Computed values

| compound | system | functional | remark | result |
|---|---|---|---|---|
| near-interface V_Ga for SiO<sub>2</sub> on polar-face Al<sub>0.25</sub>Ga<sub>0.75</sub>N | 5.8 Å into the Al0.25Ga0.75N from interface 1, the metal face, (0001), of Al0.25Ga0.75N against SiO2, at a site bonded to 4 N, Fermi level at the VBM of Al0.25Ga0.75N, against α-Ga | DFT-HSE06 | one site in one model; a hybrid's energy for a metal is a doubtful reference; not checked against measurements | E^f (q = -1) 8.68 eV |
| near-interface carbon interstitial in SiO<sub>2</sub>/Si(001) model 2 | 1.3 Å into the Si from interface 1, bonded to 3 Si at charge +1, bonded to 3 Si at charge -2, Fermi level at the VBM of Si, against graphite | HISS | one site in one model; its rebonding leaves an atom further out short of a bond; not checked against measurements | E^f (q = -2) 5.82 eV |
| O interstitial (O_i) near the interface, m-HfO<sub>2</sub>(001) on a-SiO<sub>2</sub> | 2.2 Å into the monoclinic HfO2 from interface 1, bonded to 2 Hf + 1 O at charge +2, bonded to 2 Hf + 1 Si at charge -2, Fermi level at the VBM of monoclinic HfO2, against O2 molecules | DFT-r2SCAN | one site in one model; the defect moves or rebonds away from this site; not converged with the cell's size; its depth differs with its charge; not checked against measurements | E^f (q = -1) 2.55 eV; E^f (q = -2) 3.58 eV |
| O_i near the interfaces of the Hf<sub>0.5</sub>Zr<sub>0.5</sub>O<sub>2</sub>/SiO<sub>2</sub>/Si(001) stack | 0.2 Å into the amorphous SiO2 from interface 3, the second interface of SiO2 with Hf0.5Zr0.5O2, bonded to 1 Hf + 2 Si at charge -2, Fermi level at the VBM of Si, against O2 molecules | DFT-HSE06 | one site in one model; not checked against measurements | E^f (q = -2) -1.60 eV |
| near-interface V_Ga for SiO<sub>2</sub> on polar-face GaN | Ga-polar (0001) GaN/SiO<sub>2</sub> interface 1, 3.3 Å deep in GaN, 4 N neighbours, E<sub>F</sub> = E<sub>VBM</sub>(GaN), referenced to α-Ga | DFT-r2SCAN | one site in one model; not checked against measurements | E^f (q = 0) 7.13 eV; E^f (q = -1) 7.73 eV |
| chlorine interstitial (Cl_i) in a-In-Ga-Zn-O with In:Ga:Zn = 1:1:4 | at a site where it rests at charge -1 as a chloride ion, with Cl bonded to Zn at 2.43 Å, In at 2.57 Å, Zn at 2.77 Å, Fermi level at the conduction band minimum, against ½Cl2 | DD-PBE0 | a learned potential made the glass; not checked against measurements; one site in one model; includes a lasting rearrangement of the glass | defect formation energy E^f[X^q] for q = -1 -1.93 eV |
| interstitial C near the interface of Al2O3 on 4H-SiC(0001) | 0.7 Å into the amorphous Al2O3 from interface 1, the Si face, (0001), of 4H-SiC against Al2O3, bonded to 1 C + 3 Si at charge +2, bonded to 4 Si at charge -2, Fermi level at the VBM of 4H-SiC, against graphite | DFT-r2SCAN | one site in one model; includes a wider rearrangement of the stack; its depth differs with its charge; not checked against measurements | E^f (q = +2) 1.88 eV; E^f (q = +1) 4.16 eV |
| Zr(CH<sub>3</sub>)F<sub>3</sub>/D0_23-ZrAl<sub>3</sub>(110) (Al-terminated) | - | r2SCAN+rVV10//rev-vdW-DF2 | the same calculation in rev-vdW-DF2 missed its lab check | energy of formation from Zr(s), CH<sub>4</sub>(g), HF(g) and H<sub>2</sub>(g) -6.82 eV |
| C_Si substitutional defect near the SiO<sub>2</sub>-on-4H-SiC polar-face interfaces (model 3) | 6.4 Å into the 4H-SiC from interface 2, the C face, (000-1), of 4H-SiC against SiO2, at a site bonded to 4 C, Fermi level at the VBM of 4H-SiC, against graphite and Si | HISS | one site in one model; not checked against measurements | E^f (q = 0) 4.33 eV |
| CH<sub>2</sub> on CH<sub>3</sub>-covered, Si-terminated NiSi<sub>2</sub>(111) (CH<sub>3</sub> coverage 3.5 nm⁻²) | A = 1.15 nm² | rev-vdW-DF2 | this method missed its lab check on clean surfaces | formation energy referenced to gas-phase CH<sub>4</sub> and H<sub>2</sub> 1.06 eV; adsorption energy penalty vs. the clean surface (positive = weaker binding) -0.01 eV |
| H interstitial near where pseudomorphic In<sub>0.5</sub>Ga<sub>0.5</sub>P meets the (001) face of GaAs | 0.4 Å into the GaAs from interface 1, bonded to 1 P at charge +1, bonded to 1 Ga at charge -1, Fermi level at the VBM of GaAs, against H2 molecules | DFT-r2SCAN | one site in one model; its depth differs with its charge; not checked against measurements | E^f (q = -1) 2.04 eV |
| an O vacancy near the interface of amorphous La2O3 on amorphous SiO2 | 2.9 Å into the amorphous La2O3 from interface 2, at a site bonded to 4 La, Fermi level at the VBM of amorphous La2O3, against O2 molecules | DFT-HSE06 | one site in one model; includes a wider rearrangement of the stack; not converged with the cell's size; not checked against measurements | E^f (q = 0) 6.23 eV |
| SiH3SiH2 adsorbed on Si-terminated tetragonal MoSi2(112) precovered with 7.3 O per nm² | 1.24 nm² cell | rev-vdW-DF2 | this method missed its lab check on clean surfaces; the surface itself rearranges; the layer rearranges into a lower form than its reference; may include a further rebuilding of the surface | formation energy referenced to gas-phase SiH<sub>4</sub> and H<sub>2</sub> -0.87 eV; adsorption energy penalty vs. the clean surface (positive = weaker binding) 0.04 eV |
| Rh(hfacac)(CO) adsorbed on Rh(100) | hfac: hexafluoroacetylacetonate | optB88-vdW//rev-vdW-DF2 | the same calculation in rev-vdW-DF2 missed its lab check | formation energy E<sub>f</sub> with respect to solid rhodium and gaseous CH<sub>4</sub>, H<sub>2</sub>O, HF and H<sub>2</sub> 8.69 eV |
| Ge on Si's site near the interface of SiO2 on Si0.75Ge0.25(001) strained to Si | 1.2 Å into the amorphous SiO2 from interface 1, at a site bonded to 4 O, Fermi level at the VBM of Si0.75Ge0.25, against Ge and Si | DFT-r2SCAN | one site in one model; not checked against measurements | E^f (q = 0) 3.77 eV |
| interstitial O near the a-HfO<sub>2</sub>/a-InGaZnO<sub>4</sub> interface | 0.8 Å into the amorphous InGaZnO4 from interface 2, bonded to 1 Hf + 1 In + 1 O at charge +1, bonded to 1 Ga + 2 Hf at charge -2, Fermi level at the VBM of amorphous InGaZnO4, against O2 molecules | DFT-HSE06 | one site in one model; includes a wider rearrangement of the stack; not converged with the cell's size; not checked against measurements | E^f (q = -2) 5.56 eV |
| atomic oxygen adsorbed on the Si-terminated (111) surface of CoSi<sub>2</sub> with 9.9 preadsorbed nitrogen atoms per nm² | A = 1.12 nm² | optB88-vdW//rev-vdW-DF2 | the same calculation in rev-vdW-DF2 missed its lab check on clean surfaces; the surface itself rearranges; an adsorbed state may be short-lived; may include a further rebuilding of the surface | formation energy referenced to gas-phase H<sub>2</sub>O and H<sub>2</sub> -1.27 eV; adsorption energy penalty vs. the clean surface (positive = weaker binding) -1.03 eV |
| SiHI<sub>2</sub> adsorbed on Si-terminated MnP-type RhSi(011) (axes b < a < c) precovered with 12.6 Si per nm² | A = 1.58 nm² | rev-vdW-DF2 | this method missed its lab check on clean surfaces; the search may have missed a lower arrangement of the layer | energy of formation from HI(g), SiH<sub>4</sub>(g) and H<sub>2</sub>(g) -2.43 eV |
| CHCHCHCHCCH adsorbed on the Hf/N-terminated HfN(100) surface | - | r2SCAN+rVV10//rev-vdW-DF2 | the same calculation in rev-vdW-DF2 missed its lab check | formation energy referenced to gas-phase CH<sub>4</sub> and H<sub>2</sub> 6.92 eV |
| O vacancy near the interface of HfO<sub>2</sub>/SiO<sub>2</sub> on Si(110) | 1.2 Å into the amorphous SiO2 from interface 1, the upper (110) face of Si against SiO2, at a site bonded to 2 Si, Fermi level at the VBM of Si, against O2 molecules | DFT-r2SCAN | one site in one model; the defect moves or rebonds away from this site; not checked against measurements | E^f (q = 0) 5.25 eV |
| a Si vacancy near the interface of Si2N2O on Si(001) | 3.5 Å into the Si from interface 1, at a site bonded to 4 Si, Fermi level at the VBM of Si, against Si | DFT-r2SCAN | one site in one model; a nearby site is lower; a lower state of another sort isn't counted; a broken-symmetry spin state; not checked against measurements | E^f (q = +2) 4.49 eV; E^f (q = -1) 4.56 eV |
| adsorbed SiH<sub>3</sub>SiHSiH<sub>3</sub> on the Co/Si-terminated (100) surface of CoSi at a cyclopentadienyl precoverage of 1.9 nm⁻² | A = 1.56 nm² | r2SCAN+rVV10//rev-vdW-DF2 | the same calculation in rev-vdW-DF2 missed its lab check on clean surfaces; the slab's lower magnetic state isn't used | formation energy referenced to gas-phase SiH<sub>4</sub> and H<sub>2</sub> -3.63 eV |
| CH<sub>3</sub>O adsorbed on the Ru(10-15) surface with 1.8 preadsorbed EtCp ligands per nm² | A = 1.69 nm² | r2SCAN+rVV10//rev-vdW-DF2 | the same calculation in rev-vdW-DF2 missed its lab check on clean surfaces | energy of formation from CH<sub>4</sub>(g), H<sub>2</sub>O(g) and H<sub>2</sub>(g) 0.03 eV |
| Ti(CH3CH(CH2)O)(CH3CH(CH3)O)3 adsorbed on Si/Ti-terminated Ti5Si3(0001) | - | r2SCAN+rVV10//rev-vdW-DF2 | the same calculation in rev-vdW-DF2 missed its lab check; run without spin, with rev-vdW-DF2's change with spin added; the program warned about an electronic state | energy of formation from Ti(s), CH<sub>4</sub>(g), H<sub>2</sub>O(g) and H<sub>2</sub>(g) 1.14 eV |